First-principles data

| Compound | Space group | System | Theory | Remark | Result |
|---|---|---|---|---|---|
| hexagonal Ba2NiCuP2 | P-6m2 | neutral Ba-site vacancy (V_Ba), μ_Ba at the Ba-rich limit | DFT-r2SCAN | - | ΔEf 3.0 eV |
| anhydrite (CaSO4) | - | Na on the Ca site (Na_Ca), at the chemical potential limit most favorable to the defect | r2SCAN with HSE06 band edges | further charges may be stable | ΔHf (EF = E_VBM + Eg/2) -1.25 eV |
| monoclinic HfZrO4 | Pc | Si-Sr pair (Si_Hf–Sr_Hf), ordered arrangement of the alloy atoms | DFT-r2SCAN | the host may rearrange around Si_Hf–Sr_Hf(0) | complex binding energy (Si_Hf (q = 0) + Sr_Hf (q = 0) -> (Si_Hf-Sr_Hf) (q = 0), > 0 is attractive) 1.72 eV |
| monoclinic LaY3Se6(100) surface | P2_1/m | top layer Se, then Y, Se and Se, from the bulk band edges | r2SCAN+rVV10 | - | electron affinity 4.1 eV |
| tetragonal ZrCuSiP | P4/nmm | Sr in dilute solid solution | DFT-r2SCAN | it replaces Zr | dissolution enthalpy under solute-saturated conditions 2.47 eV; volume change 13.5 Å³ per solute atom |
| SrZnO2 | Pnma | (001) surface, ending in O over SrZn, from the bulk band edges | DFT-r2SCAN | - | VBM depth below vacuum 5.6 eV |
| monoclinic KAu(SO4)2(110) surface | C2/c | top layer K, then 2 O | DFT-r2SCAN | - | theoretical surface gap 1.92 eV |
| 4H-SiC | - | O-S pair (O_C–S_C) | DFT-r2SCAN | - | metastable transition level ε(3+/2+) measured from the VBM 0.18 eV |
| TiIr0.75Zn2.25 | Pm-3m | randomly substituted solid solution | DFT-r2SCAN | - | alloy formation energy relative to the end members 6.2 meV per atom; alloy interaction parameter 0.044 eV per shared site; ρ_calc 9.73 g/cm3; volume in excess of the Vegard's law prediction -0.2 % |
| monoclinic InGaZnO4 | P2/m | Hf on the In site (Hf_In), ordered arrangement of the alloy atoms | DFT-HSE06 | shallow levels aren't counted | only stable charge state 1 e |
| monoclinic Sb2Se3 | C2/m | Se-on-Sb antisite defect (Se_Sb), Wyckoff 4i, x = 0.11, y = 0, z = 0.45, growth conditions giving the defect its lowest formation energy | r2SCAN+rVV10 with HSE06 band edges | further charges may be stable | E_form at the VBM (q = +1) 0.66 eV; E_form at the VBM (q = 0) 1.05 eV; E_form at the VBM (q = -1) 1.25 eV |
| Zn2SnSe4 | I-4 | Se vacancy | r2SCAN+rVV10 with HSE06 band edges | - | number of unpaired spins in charge state +2 0.00; number of unpaired spins in charge state +1 1; number of unpaired spins in charge state 0 0.00 |